First-principles data

Within r²SCAN-L, IrRuPt2O8 in Immm (remark: doubtful: the cells may be in different spin or electronic states, so their differences needn't come from the stated change) is found to have a DOS near E_F (about ±0.4 eV) of 0.476 states/eV per atom.
Within DFT-r2SCAN, Mg3Y3AuSi2 in P-62m, No. 189 is found to have a DOS near E_F (about ±0.2 eV) of 0.243 states/eV per atom.
Within DFT-HSE06, Sc3Cu3SiGe2 in P-62m is found to have a mean atomic volume of 16.1 Å^3/atom.
BaZnGa2Al in I-4m2, No. 119 was studied in DFT-PBEsol (remark: without LO-TO splitting), where its highest Γ-point phonon frequency equals 251 cm⁻¹.
Ba4Tl3InBi4 in Cm, No. 8 was studied in DFT-r2SCAN (remark: without LO-TO splitting), where its highest Γ-point phonon frequency equals 112 cm⁻¹.
ordered In0.5Al0.5As0.5P0.5 in P222_1, No. 17 was studied in LC-ωPBE+SOC, where its mean atomic volume equals 23.2 Å^3/atom.
Within DFT-HSE06, delafossite AgAlO2 in R-3m, No. 166 (at 12 GPa) is found to have a calculated smallest direct gap of 4.111 eV.
Within DFT-PBEsol, θ-Al2Cu in I4/mcm is found to have a unit cell dimension a of 6.006 Å, a cell length c of 4.814 Å, a crystallographic density D_x of 4.495 g/cm^3, a mean NN distance of 2.509 Å and an average distance between Cu and its 10 nearest neighbours of 2.530 Å. As measured, it has a = 6.054, c = 4.894 Å (θ, tetragonal) and a density of 4.34 g/cm³ (θ, tetragonal).
VIn3O4Cl4 in Fmm2, No. 42 was studied in HSE06+D3(BJ), where its VRH shear modulus G equals 27.31 GPa, its modulus of elasticity (Hill average) equals 67.43 GPa, its highest spin magnetic moment among all atomic sites equals 1.647 μB and its Poisson's ratio (Voigt–Reuss–Hill average) equals 0.235.
Within DFT-r2SCAN, NiAgCu2 in I-4m2, No. 119 is found to have a lowest optical-branch frequency at the BZ center (negative for an imaginary mode) of 132.3 cm⁻¹, a 300 K lattice-scattering resistivity in the basal plane of 3.091 μΩ·cm, a phonon contribution to the c-axis resistivity at room temperature of 2.744 μΩ·cm, an e-ph coupling constant of 0.106 and a mean free path l_e of conduction electrons at room temperature of 30.74 nm.
Within PET-OMAD-S (machine-learned potential), Mg3Sn3S2Se4 in P-3m1, No. 164 is found to have a single-crystal elastic constant C44 of 46.08 GPa, a Poisson's ratio (Voigt–Reuss–Hill average) of 0.275, a longitudinal acoustic velocity (polycrystalline average) of 4.489 km/s, a transverse sound velocity v_t of the polycrystalline aggregate of 2.502 km/s and a Θ_D (elastic) of 295.4 K.
Within vdW-DF, ScInBiO2 in I4mm, No. 107 (biaxial ε_∥ = +2.4%, (001) plane) is found to have a DOS near E_F (about ±0.2 eV) of 0.241 states/eV per atom.
Ca3YLu2Rh6 in Cmmm, No. 65 was studied in DFT-HSE06, where its DOS near E_F (about ±0.4 eV) equals 0.268 states/eV per atom.
Lu3ScN2O3 in Cm, No. 8 was studied in DFT-PBEsol, where its formation enthalpy equals -2.65 eV per atom.
Within DFT (LDA), MnAlSi in P4/nmm, No. 129 is found to have a DOS near E_F (about ±0.4 eV) of 0.623 states/eV per atom, a degree of spin polarisation around E_F of -39.65 % and a highest spin magnetic moment among all atomic sites of 1.666 μB.
Within HSE12s, SrZnSi in P6_3/mmc, No. 194 (using the BaZnSi cell parameters) is found to have a calculated electronic band gap of 0.00 eV.
KCuAgBiCl6 in R3, No. 146 was studied in DFT-HSE06 (remark: doubtful: it includes the strain energy of another functional's geometry), where its mixing energy relative to KCu2BiCl6 and KAg2BiCl6 in the R-3 structure equals -1.536 meV atom⁻¹.
orthorhombic WP was studied in DFT (LDA), where its DOS near E_F (about ±0.2 eV) equals 0.410 states/eV per atom.
brownmillerite Sr2In2O5 in Ima2, No. 46 (uniaxial strain ε = +1% along [001]) was studied in DFT-r2SCAN, where its energy difference ΔE with respect to the unstrained lattice equals 0.644 meV atom⁻¹ and its uniaxial stress (tension positive) equals 1.326 GPa.
NiGe in P2_13, No. 198 was studied in DFT-r2SCAN, where its unit cell dimension a equals 4.672 Å, its crystallographic density D_x equals 8.556 g/cm^3 and its mean NN distance equals 2.423 Å.
CaTiPt2Sn in I-4m2, No. 119 was studied in PET-OMat-S (machine-learned potential), where its lowest optical-branch frequency at the BZ center (negative for an imaginary mode) equals 77.04 cm⁻¹.
InAl4Sb4As in R3m was studied in PET-OMat-S (machine-learned potential) (remark: without LO-TO splitting), where its highest Γ-point phonon frequency equals 344 cm⁻¹.
Within DFT-PBEsol, BaFe2C2 in I4/mmm, No. 139 (biaxial ε_∥ = +1.5%, (001) plane) (remark: without LO-TO splitting) is found to have a highest Γ-point phonon frequency of 610 cm⁻¹.
Within LDA (VWN), Cu2Sb in P6_3/mmc, No. 194 is found to have a DOS near E_F (about ±0.2 eV) of 0.342 states/eV per atom.